Calculated properties

Task: estimate the PBEsol result for ordered MnS₀.₅Se₀.₅ (P3m1) (remark: not the ground state).
Answer: average Fermi velocity 1.775 10⁵ m/s and largest local magnetic moment (spin contribution) 4.211 μ_B

Q: What does WC give for InGaNSb (R3m) (remark: doubtful)?
A: The average Fermi velocity is 4.490 10⁵ m/s.

Task: estimate the PW91 result for fluorite-type vanadium dihydride.
Answer: average Fermi velocity 3.411 10⁵ m/s, arithmetic mean of the Voigt and Reuss shear moduli 94.01 GPa, VRH-averaged elastic modulus E 240.4 GPa, C11 298.0 GPa, C12 122.5 GPa and C44 98.44 GPa

Q: What does LDA give for CsCl-type indium(II) telluride?
A: The average Fermi velocity is 8.106 10⁵ m/s.

Task: estimate the r²SCAN+rVV10 result for TiMg (R-3m).
Answer: average Fermi velocity 2.742 10⁵ m/s

Task: estimate the LDA result for HfMoN₂ (P3̄m1).
Answer: average Fermi velocity 3.952 10⁵ m/s, arithmetic mean of the Voigt and Reuss shear moduli 214.1 GPa, VRH-averaged elastic modulus E 528.0 GPa, C11 524.3 GPa, C12 194.1 GPa and C13 198.6 GPa

Q: What does PBEsol give for CuNi3 (Pm-3m) (at 2 GPa)?
A: The average Fermi velocity is 2.689 10⁵ m/s and the largest local magnetic moment (spin contribution) is 0.484 μ_B.

Q: What does WC give for hcp elemental tin (P6₃/mmc) (remark: doubtful)?
A: The average Fermi velocity is 12.18 10⁵ m/s.

Task: estimate the LDA result for NaGe₃ (Pm3̄m) (remark: doubtful).
Answer: average Fermi velocity 7.330 10⁵ m/s

Task: estimate the rSCAN result for TaTiRu2 (P4/mmm) (+4.5% shear strain between [110] and [001]).
Answer: average Fermi velocity 3.415 10⁵ m/s

Q: What does PBEsol give for HfNbSi₂ (Cmmm) (remark: doubtful)?
A: The average Fermi velocity is 4.737 10⁵ m/s.

Q: What does PBE+SOC give for MgGePBi (R3m) (+0.8% uniaxial strain parallel to [11̄00])?
A: The average Fermi velocity is 6.732 10⁵ m/s.

Task: estimate the LDA result for InAlNSb (R3m) (-1% (0001) biaxial strain) (remark: doubtful).
Answer: average Fermi velocity 4.192 10⁵ m/s and E_strain 1.749 meV per atom

Q: What does PBEsol give for InBNSb (P3m1)?
A: The average Fermi velocity is 4.228 10⁵ m/s.

Q: What does PBE give for CaCuOS (Pmmm) (at 4.5 GPa)?
A: The average Fermi velocity is 6.007 10⁵ m/s.

Q: What does optB88-vdW give for ordered Mg₀.₅Zn₀.₅Se (P4/mmm)?
A: The average Fermi velocity is 3.394 10⁵ m/s.

Q: What does PBEsol give for ordered Hf₀.₅Ti₀.₅N (P6̄m2) (remark: doubtful)?
A: The average Fermi velocity is 4.263 10⁵ m/s.

Task: estimate the r²SCAN+D3(BJ) result for simple cubic arsenic.
Answer: average Fermi velocity 17.39 10⁵ m/s

Task: estimate the PBEsol result for L10 NiCu.
Answer: average Fermi velocity 2.940 10⁵ m/s, orientationally averaged unscreened plasma frequency 5.883 eV, intraband plasma frequency ωp (E ∥ ab) 6.134 eV, ħω_p,c 5.344 eV, directionally averaged resistivity–mean free path product 6.516 10⁻¹⁶ Ω m² and in-plane ρ0 × λ (⊥ c) 5.809 10⁻¹⁶ Ω m²

Task: estimate the PBEsol result for tantalum(III) nitride (P6₃mc) (remark: doubtful).
Answer: average Fermi velocity 3.073 10⁵ m/s

Task: estimate the PBEsol result for Co₂NI (P3m1).
Answer: average Fermi velocity 1.884 10⁵ m/s and spin polarization P close to the Fermi level -12.33 %

Q: What does r2SCAN give for TaWN₂ (P4/mmm) (remark: doubtful)?
A: The average Fermi velocity is 6.682 10⁵ m/s.

Task: estimate the PBE+D3 result for trigonal BaSi2 (P-3m1) (+1.5% shear strain between [11-20] and [0001]) (remark: doubtful).
Answer: average Fermi velocity 5.808 10⁵ m/s

Task: estimate the MS2 result for ordered Hf₀.₅Ti₀.₅Si (Cmmm) (remark: doubtful).
Answer: average Fermi velocity 3.959 10⁵ m/s